When AgAsBiLiO6 (R3) is calculated with r²SCAN (remark: doubtful: the cell and its end members may not have kept one structure), the mixing enthalpy with respect to C2 Ag2BiAsO6 and C2 Li2BiAsO6 is 17.76 meV atom⁻¹.